PBEsol run on Co3NiCu3Zn [P-6m2], at 4 GPa finished: dilatation ΔV/V = -1.955 %
PBE+D3(BJ) run on InAuBa2Cl8 [P4mm, tetragonal], under 0.5 GPa pressure finished: dilatation ΔV/V = -2.520 %
PBE run on ZnPb2S2Te [I4mm, tetragonal], under 1.5 GPa pressure finished: dilatation ΔV/V = -3.620 %
PBEsol run on YSc4GaN6 [P4mm], at 9 GPa finished: dilatation ΔV/V = -4.272 %
PBEsol run on VRuBi2O6 [P4/mmm, tetragonal], under 4 GPa pressure finished: dilatation ΔV/V = -1.853 %
PBE+D3(BJ) run on AsF5 [I4/m], at 1 GPa finished: dilatation ΔV/V = -6.633 %
LDA run on rutile GeO2, under 12 GPa pressure finished: dilatation ΔV/V = -4.250 %
PBE run on FeLiF4 [I41/amd, tetragonal], under 7.5 GPa pressure (remark: not the ground state) finished: dilatation ΔV/V = -10.16 %
PBE+D3(BJ) run on LiICl2 [R-3m], at 1.5 GPa finished: dilatation ΔV/V = -11.09 %
r²SCAN run on Ca4CI4 [I4/mmm, tetragonal], under 3 GPa pressure finished: dilatation ΔV/V = -6.841 %
PBE run on PbBi2Te4 [I-4m2], at 6 GPa finished: dilatation ΔV/V = -12.43 %
PBEsol run on LiMn3Fe2O8 [R3m], at 6 GPa finished: dilatation ΔV/V = -2.925 %
rev-vdW-DF2 run on MgCdPb2O4 [P4mm], at 6 GPa finished: dilatation ΔV/V = -14.41 %
PBE run on TaCr5N6 [P-6m2], at 12 GPa finished: dilatation ΔV/V = -3.273 %
rev-vdW-DF2 run on Sn3Ge2C9 [R3m, rhombohedral], under 1.5 GPa pressure finished: dilatation ΔV/V = -1.316 %
PBE run on Ni3FeSi2 [P-3m1, trigonal], under 3 GPa pressure finished: dilatation ΔV/V = -1.484 %
rev-vdW-DF2 run on PbCdAsCl [P3m1, trigonal], under 1.5 GPa pressure finished: dilatation ΔV/V = -5.104 %
PBEsol run on CuCs2AsBr6 [P4/mmm, tetragonal], under 3 GPa pressure finished: dilatation ΔV/V = -7.778 %
PBE run on TaLaTe [P4/nmm, tetragonal], under 4 GPa pressure finished: dilatation ΔV/V = -6.720 %
PBEsol run on ZrCuBaO4 [I4mm, tetragonal], under 8 GPa pressure finished: dilatation ΔV/V = -4.846 %
PBEsol run on Bi2LiKO6 [R32, rhombohedral], under 3 GPa pressure finished: dilatation ΔV/V = -2.802 %
r²SCAN+rVV10 run on PbSi4C3Ge2 [R3m], at 2 GPa finished: dilatation ΔV/V = -2.127 %
r²SCAN run on hcp Rh [P63/mmc, hexagonal], under 3 GPa pressure finished: dilatation ΔV/V = -1.039 %
LDA run on NaYF4 [R-3m], at 2.5 GPa finished: dilatation ΔV/V = -3.652 %
PBEsol run on ordered Mg1.5Cd1.5Sb2 [P-42m, tetragonal], under 3 GPa pressure finished: dilatation ΔV/V = -6.028 %
PBE run on ordered Ge0.625Si0.375 [P3m1, trigonal], under 4 GPa pressure finished: dilatation ΔV/V = -4.872 %
r²SCAN run on SnCu2Ag [R3m, rhombohedral], under 2 GPa pressure finished: dilatation ΔV/V = -1.749 %
r²SCAN run on Al8Mn4Zr [I4/mmm, tetragonal], under 6 GPa pressure finished: dilatation ΔV/V = -3.464 %
LDA run on AlBe [P-6m2, hexagonal], under 4 GPa pressure finished: dilatation ΔV/V = -3.683 %
PBEsol run on Cu3Ir3V2 [P-4m2, tetragonal], under 5 GPa pressure finished: dilatation ΔV/V = -1.877 %
r²SCAN run on glaserite-type Cr2NaK3O8, under 3 GPa pressure finished: dilatation ΔV/V = -6.905 %
PBE run on Hf5Sc [P-62m, hexagonal], under 4 GPa pressure finished: dilatation ΔV/V = -3.747 %